r2SCAN run on polar orthorhombic (Pca21) HfO2, (001) film at +1% biaxial strain, uniform polarization reversal through the tetragonal structure (remark: the same calculation in r2SCAN+rVV10 missed its lab check; real films switch at far lower fields) finished: intrinsic coercive field from the path's steepest slope (forward) = 18.0 MV/cm, intrinsic coercive field from the path's steepest slope (backward) = 17.7 MV/cm
ωB97M-V without VV10//ωB97X-D3(BJ) run on gaseous MgH(iPr), name: hydrido(isopropyl)magnesium (remark: not checked against measurements) finished: mean static electronic polarizability = 10.6 Å³
harmonic transition-state theory on optB88-vdW//rev-vdW-DF2 run on the reaction Me-amd* + N2H4* → HMe-amd* + NH2NH* on Ru(0001), HMe-amd: N,N'-dimethylacetamidine, Me-amd: N,N'-dimethylacetamidinate (remark: the same calculation in rev-vdW-DF2 missed its lab check on barriers) finished: log10 of the forward rate constant in s⁻¹ (200 °C, per site at unit coverages) = 6.8, log10 of the forward rate constant in s⁻¹ (300 °C, per site at unit coverages) = 7.6, log10 of the forward rate constant in s⁻¹ (400 °C, per site at unit coverages) = 8.2, log10 of the backward rate constant in s⁻¹ (300 °C, per site at unit coverages) = 6.5
HSE06 run on W replacing Ga, plus added H, near the interface of an amorphous HfO2 layer on amorphous InGa3Zn2O8, 1.5 Å deep in a-InGa3Zn2O8, measured from interface 1 (remark: one site in one model) finished: net spin moment (charge state +1) = 1 μB, largest Hirshfeld spin of one atom, on W (charge state +1) = 0.75 μB
detailed balance with unit sticking on optB88-vdW//rev-vdW-DF2 run on BCl3* on Co(0001) (remark: the same calculation in rev-vdW-DF2 missed its lab check on binding energies) finished: log10 of the desorption rate constant in s⁻¹ (200 °C) = 3.6, log10 of the desorption rate constant in s⁻¹ (300 °C) = 5.7, log10 of the desorption rate constant in s⁻¹ (400 °C) = 7.1
r2SCAN with half a core hole run on a-InGaZnO4 (low density, 5.53 g/cc), O atom (neighbours Ga at 1.91 Å (which has 5 O), Zn at 1.92 Å (4 O), In at 2.13 Å (5 O)), defect-free, melt-quenched sample 2, broadened by 1 eV, energy scale aligned to the experimental peak of ZnO (remark: such values missed their lab check; a learned potential made the glass) finished: onset of the O K-edge absorption (where the cross-section reaches 0.25 Mb) = 531.24 eV, centroid of the O K-edge absorption (over 528 to 548 eV) = 539.06 eV, peak energy of the O K-edge absorption (1st of 3 peaks) = 534.3 eV, peak energy of the O K-edge absorption (2nd of 3 peaks) = 540.8 eV, peak energy of the O K-edge absorption (3rd of 3 peaks) = 544.5 eV
PBEsol run on rutile TiO2 with 1 Al for Ti and 1 Sb for Ti in 8 formula units, lowest arrangement found, stress-free, space group Cm, the ideal rutile cell's axes a ≤ b, single domain at 0 K and fixed strain (remark: the same calculation in r2SCAN+rVV10 missed its lab check; functionals disagree on whether it's polar; the cell is polar, so this may be a frozen ferroelectric's response; undoped rutile TiO2 comes out much too soft) finished: permittivity between fields of ±1 MV/cm (along c) = 139, polarization induced by 1 MV/cm (along c, in the stiffer sense) = 11.92 μC/cm², energy density stored at 1 MV/cm (along c, in the stiffer sense) = 5.31 J/cm³, polarization induced by 1 MV/cm (along c, in the softer sense) = 12.56 μC/cm², energy density stored at 1 MV/cm (along c, in the softer sense) = 5.68 J/cm³
HSE06-D3(BJ)//r2SCAN+rVV10 run on bare anatase TiO2(001), etch step Br2(g) → Br and Br, at the surface (Br2 breaking its Br-Br bond), 1.28 nm² cell (remark: not checked against measurements) finished: adsorption energy before reaction (negative if bound) = -1.13 eV
r2SCAN-D4//PBE0-D3(BJ) run on gas-phase reaction RuH2(CO)4 → RuH(CO)4 + H (remark: not checked against measurements) finished: bond dissociation enthalpy at 298 K = 293.5 kJ/mol
HSE06 run on carbon (Fd-3m, cubic), lattice vacancy, charge +1, spin 1/2, about C2v symmetry, nucleus: C with 3 C at 1.49 Å, 2.72 Å from the atom with the most spin, mean of 2 alike finished: principal ¹³C hyperfine value (smallest in size) = -10.3 MHz, principal ¹³C hyperfine value (middle in size) = -11.7 MHz, principal ¹³C hyperfine value (largest in size) = -46.5 MHz, core-polarization part of the isotropic ¹³C hyperfine coupling = 14.3 MHz
r2SCAN+rVV10//rev-vdW-DF2 run on RhCl(CO)2 on Rh(111) with 6.0 preadsorbed Cl atoms per nm², surface cell area 1.01 nm² (remark: the same calculation in rev-vdW-DF2 missed its lab check on clean surfaces; an adsorbed state may be short-lived; the slab's lower magnetic state isn't used) finished: adsorption energy (negative if bound) = -2.61 eV, change in adsorption energy from the clean surface (positive if weaker) = 1.52 eV
rev-vdW-DF2 run on Ni(PF3)3 adsorbate on the Ni/Si-terminated NiSi(111) facet (remark: this method missed its lab check) finished: formation energy (against Ni(s), HF(g), PH3(g) and H2(g)) = -6.97 eV
HSE06 + Boltzmann transport with a constant mean free path run on C11b Ni2Ta, DFT-r2SCAN optimised crystal structure (remark: not checked against measurements; the lattice has imaginary phonons at 295 K in one or more functionals) finished: transverse orbital magnetoresistance Δρ/ρ (averaged over three axes, with field times mean free path at 100 T nm) = 0.27 %, transverse orbital magnetoresistance Δρ/ρ (averaged over three axes, with field times mean free path at 1000 T nm) = 17 %, longitudinal orbital magnetoresistance Δρ/ρ (averaged over three axes, with field times mean free path at 100 T nm) = 0.13 %, longitudinal orbital magnetoresistance Δρ/ρ (averaged over three axes, with field times mean free path at 1000 T nm) = 8.0 %
transition-state theory on r2SCAN+rVV10 run on a-MoO3 with 4.1 OH/nm² (Mo native oxide model), reaction Hf(NMe2)4 → Hf(NMe2)3* + NMe2* (Hf(NMe2)4 = tetrakis(dimethylamido)hafnium), 1.46 nm² supercell, gas pressure 10 Pa (remark: this method missed its lab check on sticking probabilities; a structure isn't fully relaxed; an electron probably moves on adsorption; crowded by its periodic images; from a constrained structure, not a true saddle; its electronic state is in doubt; one patch of a glass that a learned potential made; with estimated vibrations) finished: log10 of the net rate per site in s⁻¹, ignoring competing reactions (150 °C) = 1.4, log10 of the net rate per site in s⁻¹, ignoring competing reactions (250 °C) = 3.5, log10 of the net rate per site in s⁻¹, ignoring competing reactions (350 °C) = 4.0, log10 of the net rate per site in s⁻¹, ignoring competing reactions (450 °C) = 3.8
HSE06 run on 4H-silicon carbide, pair made of O at an interstitial site and N at an interstitial site, 4H polytype, charge 0, spin 1/2, about Cs symmetry, nucleus: C with 1 N at 1.35 Å, 1 O at 1.36 Å and 2 Si at 1.89 Å, 1.35 Å from the atom with the most spin (remark: this charge is never the stable one) finished: principal ¹³C hyperfine value (smallest in size) = 31.5 MHz, principal ¹³C hyperfine value (middle in size) = -32.6 MHz, principal ¹³C hyperfine value (largest in size) = -36.2 MHz, core-polarization part of the isotropic ¹³C hyperfine coupling = -22.1 MHz
DD-PBE0 run on H interstitial in an amorphous In-Zn mixed oxide (In:Zn = 5:1 by moles of metal), 174-atom cell, configuration 3, Fermi energy at the conduction band edge, ½H2 reference (remark: a learned potential made the glass; not checked against measurements) finished: formation energy at the most stable site (charge +1) = -1.42 eV, formation energy at the most stable site (charge -1, counting only the hydride at -1) = 0.53 eV
scalar-relativistic Hartree-Fock run on pair of neutral Ni and Zn atoms in vacuum, lowest electronic state found, relative to the separated-atom limit (remark: not checked against measurements) finished: interaction energy (0.6 Å apart) = 690.4 eV, interaction energy (0.7 Å apart) = 412.2 eV, interaction energy (0.8 Å apart) = 250.2 eV, interaction energy (0.9 Å apart) = 152.3 eV, interaction energy (1 Å apart) = 94.43 eV, interaction energy (1.1 Å apart) = 60.86 eV
r2SCAN-D4/SMD//B3LYP-D4 run on aqueous Y-O scission with HCl as the etching species (Y(OH)F(H2O)-OY(OH)2(H2O) cluster for Y2O3), with 3 extra waters treated explicitly, 1 mol L⁻¹ preassembled etchant, metal first coordinates the incoming group (remark: this method missed its lab check; the metal has fewer neighbors than in many solids, so may react far more easily than its film; the metal may hold too few waters; ωB97M-V's barriers on metals are below measured ones; forms with a further bridge, which can be much lower, were left out) finished: Gibbs energy barrier at 25 °C (largest rise from the reactants or any minimum reached first) = 41.7 kJ/mol, log10 of the Eyring rate per bond in s⁻¹ (25 °C, 1 mol/L of preassociated etchant) = 5.5
HSE06 run on beta-silicon nitride, substitutional As impurity at the N site, charge -3, spin 1/2, on the N site with 3 Si at a mean 1.74 Å, about C1 symmetry, nucleus: Si with 4 N at 1.71 to 1.75 Å, 5.29 Å from the atom with the most spin (remark: this charge is never the stable one; the isotropic part lacks core polarization) finished: principal ²⁹Si hyperfine value (smallest in size) = -14.3 MHz, principal ²⁹Si hyperfine value (middle in size) = -14.4 MHz, principal ²⁹Si hyperfine value (largest in size) = -16.2 MHz
r2SCAN on r2SCAN+rVV10 geometries run on pristine TiN(100), C atom (in C3H8N; bonded to 3 H and C) of the adsorbed product of the step Hf(NEtMe)4 → Hf(NEtMe)3* + NEtMe*, coverage = 0.86/nm2 (remark: the product may have lower forms; the hole is probably overscreened in this small cell) finished: Bader charge of C (with the core hole, counting its charge) = -1.12 e, adsorbate's gain of Bader electrons with the core hole (which overstates the charge transfer) = 0.64
HSE06 run on a C dangling bond (backed by three Si) near the interface of SiO2 on the polar faces of 4H-SiC (model 4), 1.0 Å into the 4H-SiC from interface 2, the C face, (000-1), of 4H-SiC against SiO2 (remark: one site in one model; one charge is only metastable; this method failed its lab check) finished: transition level above valence band of 4H-SiC (+1/0) = -0.20 eV, transition level below conduction band of 4H-SiC (+1/0) = 3.33 eV, transition level above valence band of amorphous SiO2 (+1/0) = 2.29 eV, transition level below conduction band of amorphous SiO2 (+1/0) = 5.18 eV
harmonic transition-state theory on rev-vdW-DF2 run on splitting of adsorbed Al(CH3)2Cl into adsorbed Al(CH3)2 and one chlorine adatom on the Al-terminated (001) face of theta-phase CuAl2 precovered with copper at an areal density of 21.9 atoms/nm², surface cell area 1.46 nm² (remark: this method missed its lab check on clean surfaces' barriers; the surface itself rearranges; the layer rearranges into a lower form than its reference; an adsorbed state may be short-lived; it may split as it lands; the layer has a lower arrangement that the search missed; the barrier may be too high, as the path starts above the reactants' lowest state; counts from the reactant's rearranged layer; the top may be too high, as its layer is in a higher form than the reactant's; the layer is metastable) finished: log10 of the forward rate constant in s⁻¹ (200 °C) = 4.6, log10 of the forward rate constant in s⁻¹ (300 °C) = 6.1, log10 of the forward rate constant in s⁻¹ (400 °C) = 7.1
r2SCAN+rVV10 run on perovskite SrTiO3/SrZrO3 (111) superlattice, layers 3 and 1 cation planes thick, unstressed P-1 cell, pseudo-cubic axes ordered a ≤ b ≤ c (remark: not checked against measurements) finished: lattice constant a = 3.936 Å, lattice constant b = 3.943 Å, lattice constant c = 3.970 Å, volume per formula unit = 61.62 Å³, mean bond angle at the anions that join octahedra = 167.8 degrees, largest deviation of a cell angle from 90° = 0.3 degrees
r2SCAN ΔSCF on r2SCAN+rVV10 geometries run on adsorbate-free Cu (111) facet, Ge atom (bonded to 3 Cu of the surface) of reacted GeI4 (split into GeI (on Cu) and 3 × I (on Cu)), coverage = 1.14/nm2 (remark: not checked against measurements; a 3p hole stands in for the 3d one; other products may be lower) finished: core-level Ge 3d5/2 binding-energy shift (relative to Ge bonded to 4 I in gaseous GeI4, after adding the adsorbate-free surface's work function) = -4.46 eV, initial-state part of the Ge 3d5/2 shift (relative to Ge bonded to 4 I in gaseous GeI4, after adding the adsorbate-free surface's work function) = -1.76 eV, final-state (screening) part of the Ge 3d5/2 shift (relative to Ge bonded to 4 I in gaseous GeI4, after adding the adsorbate-free surface's work function) = -2.70 eV
r2SCAN run on C located at the Σ5 (001) twist grain boundary of bcc Mo, site of lowest segregation energy, one solute atom per 0.99 nm² finished: shortest C-Mo distance from the solute = 2.12 Å, Bader charge of the C solute = -1.51 e, Voronoi volume of the C solute = 10.1 Å³
RPBE//rev-vdW-DF2 run on tetragonal MoSi2(112) slab with Si termination and a CH3C adsorbate layer, surface cell area 1.24 nm² (remark: not checked against measurements; lies above a mixture of thinner and denser layers in rev-vdW-DF2) finished: mean formation energy per adsorbate (4.0 per nm², against CH4(g) and H2(g)) = 2.27 eV
r2SCAN+rVV10 run on a free-standing (001) film of 2 cation layers cut from polar orthorhombic (Pca21) Hf0.5Zr0.5O2, polar axis c, Hf and Zr in alternate planes, bare, faces named by its polarization as cut (remark: not checked against measurements; the film left that phase as it relaxed, and what it became depends on the search) finished: mean bond length in cation layer 1 (counted from the polarization's positive face) = 2.031 Å, mean bond length in cation layer 2 (counted from the polarization's positive face) = 2.031 Å
optB88-vdW//r2SCAN+rVV10 run on bare amorphous Al2O3, HfCl4 adsorbed on a full inhibitor layer of (dimethylamino)trimethylsilane (bound by SiMe3(NMe2) → SiC4H12N* + CH3*; 0.9 per nm²), 1.11 nm² cell (remark: not checked against measurements; includes a rearrangement of the surface; one patch of a glass that a learned potential made) finished: molecular adsorption energy (negative if bound) = -2.36 eV
PBEsol + Boltzmann transport with a constant mean free path run on ScPtGe (Pnma), r2SCAN structure, axes b < a < c (remark: the same calculation in r2SCAN missed its lab check; so anisotropic that a polycrystal's value can lie far from the mean) finished: apparent carrier density from the size of the mean Hall coefficient at 295 K = 2.68 ×10²² cm⁻³, Hall mobility at 295 K per nm of mean free path = 1.35 cm²/(V s)
HSE06 run on interstitial H in amorphous In-Zn oxide (In:Zn = 2:1), 168-atom sample no. 7, Fermi level at the conduction band minimum, against ½H2 (remark: a learned potential made the glass; not checked against measurements) finished: formation energy at the most stable site (charge +1) = -1.38 eV, formation energy at the most stable site (charge -1, counting only the hydride at -1) = 0.91 eV
PBEsol run on ε-SnCu3 (Pmmn, orthorhombic), in the setting with a < b (remark: not checked against measurements) finished: ballistic conductance per area (across the (001) plane) = 0.740 ×10¹⁵ S/m², ballistic conductance per area (across the (100) plane) = 0.755 ×10¹⁵ S/m², ballistic conductance per area (across the (010) plane) = 0.811 ×10¹⁵ S/m², ballistic conductance per area (across the (110) plane) = 0.803 ×10¹⁵ S/m², ballistic conductance per area (across the (101) plane) = 0.792 ×10¹⁵ S/m², ballistic conductance per area (across the (011) plane) = 0.766 ×10¹⁵ S/m²
r2SCAN-D4//ωB97X-D3(BJ) run on reaction WO2S(g) → WOS(g) + O(g) (remark: not checked against measurements; a ground state's spin is unsure) finished: bond dissociation energy at 0 K = 6.56 eV